DFT results

| Crystal | Method | Remark | Result |
|---|---|---|---|
| Bi2TeO5 (100)/Rb2Se (110) stack | r2SCAN+rVV10 | - | work of separation 0.39 J/m²; shortest distance across 2.86 Å; interface dipole 0.83 eV |
| MoP2 (111)/YOF (0001) stack | r2SCAN+rVV10 | this method failed a lab check: work of separation | work of separation 0.46 J/m² |
| Ir3Ge7 (110)/Pd2Si (11-21) stack | r2SCAN+rVV10 | - | work of separation 2.39 J/m²; shortest distance across 2.35 Å; contact potential -0.29 eV |
| Fm-3m Al(111) on P6422 TaSi2(0001) | r2SCAN+rVV10 | - | work of separation 3.30 J/m²; shortest distance across 2.72 Å; contact potential -0.21 eV |